{"formula": "VNbWRu3", "sg": "P4mm", "case": "+0.8% biaxial strain in the (001) plane", "xc": "PET-MAD-S 1.6 (machine-learned potential)", "strain energy E_s [meV per atom]": 2.132, "⟨σ_∥⟩ (tension positive) [GPa]": 2.830}
{"formula": "CrAl", "sg": "Fd-3m", "case": "+1.5% biaxial strain in the (110) plane", "xc": "PET-OMat-S (machine-learned potential)", "strain energy E_s [meV per atom]": 4.700, "⟨σ_∥⟩ (tension positive) [GPa]": 3.721}
{"formula": "α-quartz germanium oxide", "sg": "P3121", "case": "-1% uniaxial strain along [0001]", "xc": "r2SCAN", "strain energy E_s [meV per atom]": 0.519, "uniaxial normal stress (compression negative) [GPa]": -0.979}
{"formula": "AlNbO4 (aluminium niobate)", "sg": "P21212", "case": "+1% biaxial strain in the (100) plane", "xc": "SevenNet-l3i5 (machine-learned potential)", "strain energy E_s [meV per atom]": 1.949, "⟨σ_∥⟩ (tension positive) [GPa]": 2.951}
{"formula": "Sr3Al2O6 (tristrontium aluminate)", "sg": "I4/mmm", "case": "+1.2% biaxial strain in the (100) plane", "xc": "rigid-ion Morse (force field)", "strain energy E_s [meV per atom]": 1.019, "⟨σ_∥⟩ (tension positive) [GPa]": 1.014}
{"formula": "W2S2SeTe", "sg": "P3m1", "case": "-1% biaxial strain in the (0001) plane", "xc": "rev-vdW-DF2", "strain energy E_s [meV per atom]": 3.179, "⟨σ_∥⟩ (tension positive) [GPa]": -2.461}
{"formula": "L10 NiFe", "sg": "P4/mmm", "case": "-1.5% uniaxial strain along [100]", "xc": "EAM (force field)", "remark": "not the ground state", "strain energy E_s [meV per atom]": 1.879, "uniaxial normal stress (compression negative) [GPa]": -4.050}
{"formula": "CuInTe2 (copper indium telluride)", "sg": "Pmn21", "case": "-1.5% biaxial strain in the (001) plane", "xc": "PET-OMAD-S (machine-learned potential)", "strain energy E_s [meV per atom]": 2.186, "⟨σ_∥⟩ (tension positive) [GPa]": -0.778}